Computed values

a-InGaZnO4, O atom (bonded to 2 In, 1 Ga and 1 Zn; 2.71 Å from the defect) at an O vacancy (charge 0; the missing O was bonded to 2 In and 1 Ga; nearest metals In at 1.9 Å, In at 1.9 Å, Ga at 3.0 Å, In at 3.1 Å and Ga at 3.5 Å) by LAK on r²SCAN geometries (remark: such values missed their lab check; a learned potential made the glass) → C_Q (e²qQ/h) of ¹⁷O 4.61 MHz